crystal & system & method & remark & net Bader charge on N in the ground state [e] & defect-induced change in the Bader charge on nitrogen [e] \\
\hline
β-Si$_{3}$N$_{4}$ & Vac$_\text{N}$-Al$_\text{Si}$ complex, charge 0, on the N site with 3 Si at 1.73 Å, atom: N with 2 Si at 1.69 to 1.70 Å and 1 Al at 1.81 Å, 1.8 Å from the defect & r2SCAN meta-GGA & the vacancy's electrons may be shared out unevenly & -2.32 & -0.01 \\